First-principles data

With PBEsol on HSE06 geometries, we obtain for Be on Al's site in alpha-Al2O3 (space group R-3c) (charge +2, spin 3/2, about C3 symmetry, nucleus: Al with 6 O at 1.83 to 2.00 Å, 1.9 Å from the atom with the most spin, mean of 3 alike) an aluminum-27 nuclear quadrupole coupling eQV_zz/h of -2.12 MHz and a net unpaired spin inside the atomic Voronoi polyhedron of -0.004 electrons.